First-principles data

At the r²SCAN+rVV10 with HSE06 band edges level, lead (111) in contact with SnO2-terminated barium stannate (001) (cubic perovskite structure) shows an n-type Schottky barrier height of 0.0542 eV.
According to r²SCAN+rVV10, Bi2GeTe4 (0001) covered by YRh2 (100) (remark: this method failed a lab check: work of separation) has a work of separation of 2.15 J/m².